{"compound": "ordered NaCl0.75Br0.25", "space_group": "I4/mmm", "system": "under biaxial strain of -0.75% in the (100) plane", "method": "HSE06@PBE", "calculated band gap [eV]": 5.96}
{"compound": "HgSiNSb", "space_group": "P3m1", "method": "DFT-PBE", "formation energy [eV/atom]": 0.37}